First-principles data

Within r2SCAN, layered hexagonal (held flat) Al0.67Sc0.33N with In on 12.5% of the cation sites (stress-free, one quasi-random Al26Sc16In6N48 cell) (remark: not checked against measurements) is found to have a ΔE relative to wurtzite of 119.6 meV per formula unit.
An O atom (bonded to 2 Si at 1.63 to 1.67 Å with an angle of 138°; 3.7 Å from the defect's centre; 0.8 Å into the amorphous SiO2 from the interface) at a Si dangling bond (backed by three Si, a centre of the Pb family) (charge -1; 0.4 Å into the Si from the interface) in a stack of SiO2/Si(111) interface was studied in PBEsol ΔSCF on HSE06 geometries (remark: atoms' shifts narrowly missed their lab check; one small model of the interface), where its O 1s CLS vs. mean BE inside defect-free a-SiO2 equals -1.45 eV, its O 1s ΔBE (initial-state part, ref. mean BE inside a-SiO2 without the defect) equals -0.28 eV and its O 1s CLS, screening part (ref. mean line inside defect-free a-SiO2) equals -1.17 eV.
Within r2SCAN+rVV10, a slab model of the monoclinic Hf0.5Zr0.5O2 (001) surface (P21/c, free-standing, 2 cation layers) (Hf and Zr ordered on alternate planes, bare slab with its in-plane cell relaxed, areas taken before relaxation) (remark: this method missed its lab check; the film left that phase as it relaxed, and what it became depends on the search) is found to have a percent change in the distance between cation planes 1 and 2 with respect to the bulk (counting inward from each surface and averaging the two) of -7.6 %.
the surface reaction CHCHCHCHCH(a) → CHCHCH(a) + C2H2(a) on Si-terminated MnP-structured RhSi(011) (axes b < a < c) was studied in rev-vdW-DF2 (remark: not checked against measurements), where its ΔE_rxn (species adsorbed separately) equals -0.05 eV.
Within HSE06 + Boltzmann transport with a constant mean free path, Li2Si [R-3m] (r2SCAN-relaxed structure) (remark: not checked against measurements) is found to have a transverse Lorentz-force magnetoresistance Δρ/ρ (mean over three axes, B × MFP = 100 T nm) of 0.24 %, a transverse Lorentz-force magnetoresistance Δρ/ρ (mean over three axes, B × MFP = 1000 T nm) of 18 %, an orbital Δρ/ρ (B ∥ I, three-axis average, Bℓ = 100 T nm) of 0.18 % and an orbital Δρ/ρ (B ∥ I, three-axis average, Bℓ = 1000 T nm) of 12 %.
Within r2SCAN, Ge-doped m-ZrO2 (P21/c), 6.25 cat% Ge (epitaxial constraint: polar phase (001), biaxial strain -1%, orientation of lowest energy for this phase, 1 SQS, Zr30Ge2O64) (remark: not checked against measurements) is found to have a shortest lattice parameter of the pseudocubic cell of 5.003 Å, an intermediate pseudocubic lattice constant of 5.265 Å and a long-axis lattice parameter of the pseudocubic cell of 5.341 Å.
the gas-phase ion-pair formation e⁻ + BeF2 → BeF⁺ + F⁻ + e⁻ was studied in r2SCAN-D4//ωB97X-D3(BJ) (remark: not checked against measurements), where its thermochemical threshold E_th(0 K) equals 12.84 eV.
one Mg atom on free-standing monolayer 1T-HfS2 with two S vacancies, one in each face and as close as they can be (at the transition state for passing through) was studied in r2SCAN+rVV10 (remark: the spin state depends on the k-mesh), where its Hirshfeld moment on Mg equals 0.00 Bohr magnetons and its total magnetic moment equals 0 Bohr magnetons.